Simulation summary

Crystal, Symmetry, Functional, Result
Cs2LiNbTe4, Fddd, r2SCAN+rVV10, 5p orbital population per Cs atom (occupied states) 6.0; occupied Cs 5p band center relative to the valence band maximum -8.45 eV; 4d orbital population per Nb atom (occupied states) 4.1; occupied Nb 4d band center relative to the valence band maximum -2.10 eV; 5s orbital population per Te atom (occupied states) 1.8; occupied Te 5s band center relative to the valence band maximum -10.20 eV
CaYSb, I4/mmm, r2SCAN+rVV10, reflectivity at 450 nm 40 %; reflectivity at 550 nm 32 %; reflectivity at 633 nm 28 %; reflectivity at 650 nm 28 %